First-principles data

germanium-I, substitutional Al dopant (AlGe), charge -1 by HSE06 -> d(Al–Ge) for the 4 closest Ge atoms 2.45 Å, Al–Ge stretching force constant for the 4 nearest Ge neighbors 7.3 eV/Å²